With r²SCAN, we obtain for RhCoMnSb (F4̄3m) a reflectance (λ = 450 nm) of 44 %, a reflectance (λ = 550 nm) of 51 %, a reflectance (λ = 633 nm) of 43 % and a reflectance (λ = 650 nm) of 41 %.

Calculations on Ga₁₆Ru₇Sc₆ (Fm3̄m) with r²SCAN yield a reflectance (λ = 450 nm) of 38 %, a reflectance (λ = 550 nm) of 54 %, a reflectance (λ = 633 nm) of 53 % and a reflectance (λ = 650 nm) of 53 %.